Calculated properties

| Compound | Space group | Case | observed | Method | Remark | Result |
|---|---|---|---|---|---|---|
| SnO2 | P6222, hexagonal | - | SnO2 (P42/mnm): electron mass = 0.3 m_e (density-of-states) | PBE | - | electron band mass 0.36 m_e |
| ScSb3SeTe5 | - | atomically thin sheet | - | PBE | doubtful | EA 4.5 eV |
| GaAl2Sb3 | P3m1, trigonal | +1.2% [0001] uniaxial strain | - | PBE | - | lowest optical phonon frequency at Γ (imaginary shown as negative) 44.10 cm^-1 |
| zinc-blende SiGe | - | - | - | r2SCAN | - | ΔHf 0.0 eV/atom |
| HfMoO4 | Pc, monoclinic | - | - | PBEsol | - | ΔHf -2.7 eV/atom |
| TaNbC2 | Ama2, orthorhombic | - | - | MACE-MPA-0 (machine-learned potential) | - | polycrystalline shear modulus in the Voigt-Reuss-Hill approximation 86.18 GPa; isotropic Young's modulus in the Voigt–Reuss–Hill (VRH) scheme 236.9 GPa; maximum phonon frequency at Γ (simulation cell) 568.1 cm^-1; total-energy difference E − E(ordered P-6m2) -9.064 meV per atom |
| TiSSe | - | atomically thin sheet | - | PBEsol | doubtful | electron work function 5.5 eV |
| ZrTi5 | P-6m2, hexagonal | +3% [11-20] uniaxial strain | - | PBEsol | - | DOS near EF (about ±0.2 eV) 1.097 states/eV per atom; strain energy per atom 5.300 meV per atom; stress along the uniaxial loading direction (positive for tension) 2.619 GPa |
| WMoS3Se | - | atomically thin sheet | - | GLLB-SC | doubtful | reciprocal of the direction-averaged inverse hole effective mass 0.489 m_e |
| Ge2Si3 | Cm, monoclinic | at 3 GPa | - | GFN1-xTB (tight binding) | - | reciprocal of the direction-averaged inverse hole effective mass 0.215 m_e |
| CdZnCl4 | I-4 | - | - | PBEsol | - | cell parameter a 5.616 angstrom; cell length c 10.55 angstrom; crystallographic density Dx 3.191 g/cc; mean nearest-neighbour (NN) spacing 2.299 angstrom; shortest Zn–X distance (X in the first shell) 2.264 angstrom; maximum distance from Zn to its first-shell neighbors 2.264 angstrom |
| Ti4CoAlN2 | P-6m2, hexagonal | - | - | r2SCAN | - | volume per atom 12 Å^3/atom |